Simulation summary

- rhombohedral LaCr3(BO3)4 (space group R32): r²SCAN+U formation enthalpy -2.76 eV atom⁻¹
- monoclinic Cr(BF4)F (space group C2/c): r²SCAN+U formation enthalpy -2.91 eV atom⁻¹